Computed values

[r²SCAN] AgBS2 (space group P2_1) (remark: signs depend on the cell's orientation): piezoelectric strain coefficient (d34) = 7.9 pC/N, piezoelectric strain coefficient (d36) = -2.0 pC/N
[r²SCAN+U] Bi3CoO7 (space group Ama2) (remark: signs depend on the cell's orientation): piezoelectric strain coefficient (d15) = 13.4 pC/N, piezoelectric strain coefficient (d24) = 7.7 pC/N, piezoelectric strain coefficient (d31) = 0.0 pC/N, piezoelectric strain coefficient (d32) = 2.6 pC/N, piezoelectric strain coefficient (d33) = 0.6 pC/N
[r²SCAN] AgAlO2 (space group Pna21) (remark: signs depend on the cell's orientation): piezoelectric strain coefficient (d15) = -2.6 pC/N, piezoelectric strain coefficient (d24) = -11.2 pC/N, piezoelectric strain coefficient (d31) = -5.0 pC/N, piezoelectric strain coefficient (d32) = -4.0 pC/N, piezoelectric strain coefficient (d33) = 7.9 pC/N
[r²SCAN] Sc3GaO6 (space group Cmc2_1) (remark: signs depend on the cell's orientation): piezoelectric strain coefficient (d15) = 6.0 pC/N, piezoelectric strain coefficient (d24) = 9.0 pC/N, piezoelectric strain coefficient (d31) = -0.5 pC/N, piezoelectric strain coefficient (d32) = -0.6 pC/N, piezoelectric strain coefficient (d33) = 1.6 pC/N
[r²SCAN+rVV10 and r²SCAN] GST124 (GeSb2Te4) (space group R3m) (remark: signs depend on the cell's orientation): piezoelectric strain coefficient (d15) = -23.4 pC/N, piezoelectric strain coefficient (d22) = -11.3 pC/N, piezoelectric strain coefficient (d31) = -3.6 pC/N, piezoelectric strain coefficient (d33) = 17.7 pC/N
[r²SCAN] wurtzite-derived Mg2PN3 (remark: signs depend on the cell's orientation): piezoelectric strain coefficient (d15) = 2.3 pC/N, piezoelectric strain coefficient (d24) = 0.4 pC/N, piezoelectric strain coefficient (d31) = 6.1 pC/N, piezoelectric strain coefficient (d32) = 8.5 pC/N, piezoelectric strain coefficient (d33) = -20.0 pC/N
[r²SCAN+U and HSE06] lithium chromate(V) (Li3CrO4) (space group P2_12_12_1) (remark: signs depend on the cell's orientation): piezoelectric strain coefficient (d14) = 2.4 pC/N, piezoelectric strain coefficient (d25) = -2.0 pC/N, piezoelectric strain coefficient (d36) = -1.5 pC/N
[r²SCAN] CdZnSi2As4 (space group I-4) (remark: signs depend on the cell's orientation): piezoelectric strain coefficient (d14) = 0.5 pC/N, piezoelectric strain coefficient (d15) = 0.1 pC/N, piezoelectric strain coefficient (d31) = 0.0 pC/N, piezoelectric strain coefficient (d36) = -2.9 pC/N
[r²SCAN+rVV10 and r²SCAN] hafnium pentatelluride (HfTe5) (space group Cm) (remark: signs depend on the cell's orientation): piezoelectric strain coefficient (d11) = -1.7 pC/N, piezoelectric strain coefficient (d12) = -3.5 pC/N, piezoelectric strain coefficient (d13) = -8.8 pC/N, piezoelectric strain coefficient (d15) = -54.1 pC/N, piezoelectric strain coefficient (d24) = -34.4 pC/N, piezoelectric strain coefficient (d26) = -84.1 pC/N
[r²SCAN and HSE06] Gd3Lu5O12 (space group P1) (remark: signs depend on the cell's orientation): piezoelectric strain coefficient (d11) = 0.1 pC/N, piezoelectric strain coefficient (d12) = 0.0 pC/N, piezoelectric strain coefficient (d13) = 0.1 pC/N, piezoelectric strain coefficient (d14) = 0.0 pC/N, piezoelectric strain coefficient (d15) = 0.0 pC/N, piezoelectric strain coefficient (d16) = 0.1 pC/N
[r²SCAN+rVV10 and r²SCAN] MgZnSe2 (space group P-4m2) (remark: signs depend on the cell's orientation): piezoelectric strain coefficient (d15) = -5.9 pC/N, piezoelectric strain coefficient (d31) = -2.0 pC/N
[r²SCAN+U and HSE06] Sc2HfVO6 (space group R3) (remark: signs depend on the cell's orientation): piezoelectric strain coefficient (d11) = 1.1 pC/N, piezoelectric strain coefficient (d14) = 1.8 pC/N, piezoelectric strain coefficient (d15) = -2.0 pC/N, piezoelectric strain coefficient (d22) = -0.4 pC/N, piezoelectric strain coefficient (d31) = -0.5 pC/N, piezoelectric strain coefficient (d33) = 1.0 pC/N
[r²SCAN+U and HSE06] V3W(PO4)6 (space group P1) (remark: signs depend on the cell's orientation): piezoelectric strain coefficient (d21) = -0.8 pC/N, piezoelectric strain coefficient (d22) = -0.1 pC/N, piezoelectric strain coefficient (d23) = 2.0 pC/N, piezoelectric strain coefficient (d24) = -5.8 pC/N, piezoelectric strain coefficient (d25) = 5.9 pC/N, piezoelectric strain coefficient (d26) = -0.7 pC/N
[r²SCAN] Y4Zr3O12 (space group P1) (remark: signs depend on the cell's orientation): piezoelectric strain coefficient (d21) = -2.0 pC/N, piezoelectric strain coefficient (d22) = 3.8 pC/N, piezoelectric strain coefficient (d23) = 0.3 pC/N, piezoelectric strain coefficient (d24) = -2.4 pC/N, piezoelectric strain coefficient (d25) = -0.3 pC/N, piezoelectric strain coefficient (d26) = -0.7 pC/N
[r²SCAN] CdSiAsP (space group Cc) (remark: signs depend on the cell's orientation): piezoelectric strain coefficient (d31) = 0.8 pC/N, piezoelectric strain coefficient (d32) = -0.7 pC/N, piezoelectric strain coefficient (d33) = 0.0 pC/N, piezoelectric strain coefficient (d35) = 0.0 pC/N
[r²SCAN] Ca3LaP3 (space group P2_13) (remark: signs depend on the cell's orientation): piezoelectric strain coefficient (d14) = 10.5 pC/N